AM05 run on Cu3WMo2Ti3Hf3 (space group Imm2) finished: density of states within about 0.4 eV of the Fermi level = 0.755 states/eV per atom
BEEF-vdW run on TaHfN (space group P4/nmm) finished: density of states within about 0.4 eV of the Fermi level = 0.485 states/eV per atom
PBEsol run on YTiN2 (space group C2/m) finished: density of states within about 0.4 eV of the Fermi level = 0.322 states/eV per atom
OFR2 run on ZrAsSe (space group C2/m) finished: density of states within about 0.4 eV of the Fermi level = 0.206 states/eV per atom
HSE06 run on IrPtO4 (space group Cmmm) (remark: doubtful: the cells may be in different spin or electronic states, so their differences needn't come from the stated change) finished: density of states within about 0.4 eV of the Fermi level = 0.336 states/eV per atom, highest zone-centre vibration of the computed cell = 805.8 cm⁻¹
HSE06 run on GaZn2Rh6Hf3 (space group Immm), at 15 GPa finished: density of states within about 0.4 eV of the Fermi level = 0.300 states/eV per atom
PBEsol run on Cu2SrO3 (space group Cmmm), at 5 GPa finished: density of states within about 0.4 eV of the Fermi level = 0.297 states/eV per atom, highest zone-centre vibration of the computed cell = 637.4 cm⁻¹
HSE06 run on Ge5C (space group P21), +3% uniaxial strain along [010] finished: density of states within about 0.4 eV of the Fermi level = 0.092 states/eV per atom, energy relative to the unstrained cell = 2.837 meV/atom, uniaxial stress, positive in tension = 1.927 GPa
HSE12 run on InTi2Hf2 (space group Immm) finished: density of states within about 0.4 eV of the Fermi level = 0.480 states/eV per atom
vdW-DF-cx run on BiCa2Au2Sb (space group P-4m2) finished: density of states within about 0.4 eV of the Fermi level = 0.102 states/eV per atom, energy of mixing from AuCaBi and AuCaSb in the F-43m structure = 2.167 meV/atom
LDA run on La6AsP3Se2 (space group C2) finished: density of states within about 0.4 eV of the Fermi level = 0.298 states/eV per atom
AM05 run on PtMoO4 (space group I4_1md), on the lattice of MnPtO4 finished: density of states within about 0.4 eV of the Fermi level = 0.537 states/eV per atom
HSE12 run on 1T-PtTe2 finished: density of states within about 0.4 eV of the Fermi level = 0.283 states/eV per atom
SCAN run on PbSi5C4Ge2 (space group P3m1) finished: density of states within about 0.4 eV of the Fermi level = 0.148 states/eV per atom
PBEsol run on AlNb (space group C2/m) finished: density of states within about 0.4 eV of the Fermi level = 0.483 states/eV per atom, highest zone-centre vibration of the computed cell = 327.9 cm⁻¹
r2SCAN+rVV10 run on WAuSe4 (space group P2/m) finished: density of states within about 0.4 eV of the Fermi level = 0.400 states/eV per atom
r2SCAN run on SnAuSb (space group P2_13) (remark: doubtful) finished: density of states within about 0.4 eV of the Fermi level = 0.378 states/eV per atom
HISS run on AgAu2Ni (space group Cm) (remark: doubtful: a missing or small moment may come from starting with too little spin, or none) finished: density of states within about 0.4 eV of the Fermi level = 0.316 states/eV per atom
HLE17 run on Hg3Mn3Se4Te2 (space group P3m1) (remark: not the ground state) finished: density of states within about 0.4 eV of the Fermi level = 0.037 states/eV per atom, spin polarisation near the Fermi level = 80.60 %, largest spin moment on one atom = 4.551 μB
LDA run on ordered Hf2.5Ti0.5Fe2Ni (space group I4/mmm) finished: density of states within about 0.4 eV of the Fermi level = 0.799 states/eV per atom
vdW-DF-cx run on ordered ReS0.5Se1.5 (space group P-3m1) finished: density of states within about 0.4 eV of the Fermi level = 0.579 states/eV per atom
r2SCAN run on Sn2GeSi6C (space group Cm) finished: density of states within about 0.4 eV of the Fermi level = 0.072 states/eV per atom, highest zone-centre vibration of the computed cell = 571.4 cm⁻¹, energy of mixing from Ge3Si6C and Sn3Si6C in the Cm structure = 52.52 meV/atom
PBEsol+D3 run on GaIn2Cu3Te6 (space group Cm) finished: density of states within about 0.4 eV of the Fermi level = 0.181 states/eV per atom
PBEsol run on PdNb3 (space group Pm-3n) finished: density of states within about 0.4 eV of the Fermi level = 1.116 states/eV per atom, shear modulus (Hill average) = 75.51 GPa, Young's modulus (Hill average) = 201.6 GPa, elastic constant C11 = 367.5 GPa, elastic constant C12 = 121.5 GPa, elastic constant C44 = 53.88 GPa